GaCu$_2$BSe$_4$ [#82] by r²SCAN (remark: signs depend on the cell's orientation) => r51 Pockels coefficient 2.11 pm/V, r41 Pockels coefficient 1.96 pm/V, r13 Pockels coefficient 1.94 pm/V, r63 Pockels coefficient 1.24 pm/V
SrMg2Sb2 [P-3m1], holes by r2SCAN + spin-orbit coupling (remark: The undoped crystal's own electrons and holes change the coefficient by 10 μV/K or more up to 10¹⁸ per cm³ at 900 K, and the second set's often at heavier doping and lower temperature too. Those values hang on the gap, and on giving electrons and holes the same relaxation time. r2SCAN usually makes a gap too narrow. HSE06 gives these bands a gap of 1.27 eV) => 900 K Seebeck coefficient when doped to 1e+18 carriers per cubic centimeter 578 uV/K, 900 K Seebeck coefficient when doped to 1e+19 carriers per cubic centimeter 395 uV/K, 900 K Seebeck coefficient when doped to 1e+20 carriers per cubic centimeter 208 uV/K, 900 K Seebeck coefficient when doped to 1e+21 carriers per cubic centimeter 77 uV/K
ordered Sn$_{0.125}$Ge$_{0.875}$Te [#160] by r2SCAN + spin-orbit coupling (remark: The undoped crystal's own electrons and holes change the coefficient by 10 μV/K or more up to 10¹⁸ per cm³ at 600 K and up to 10¹⁹ at 900 K, and the second set's often at heavier doping and lower temperature too. Those values hang on the gap, and on giving electrons and holes the same relaxation time. r2SCAN usually makes a gap too narrow. HSE06 gives these bands a gap of 0.53 eV) => undoped Seebeck coefficient α at 300 K (scattering rate ∝ DOS) 399 uV/K, undoped Seebeck coefficient α at 600 K (scattering rate ∝ DOS) 119 uV/K, undoped Seebeck coefficient α at 900 K (scattering rate ∝ DOS) 84 uV/K
MnAgLiI$_4$ [#82] by r2SCAN+U+rVV10 => specific heat capacity at constant volume c$_V$ (T = 298 K) 0.248 J/g·K